WC gives D019 V3Sn (P63/mmc, No. 194) a density of states within about 0.2 eV of the Fermi level of 1.371 states/eV per atom.

r2SCAN gives La4Li4SiGe3 (C2) an energy of formation of -0.51 eV per atom.

r²SCAN0 predicts that CsCdSb (P63mc, No. 186) has a calculated smallest direct gap of 1.188 eV.

HSE06 gives Fe2IrRh3Pt3 (Cm) (+1.5% biaxial strain in the (010) plane, other dimensions held) (remark: not the ground state) a calculated band gap of 0.00 eV.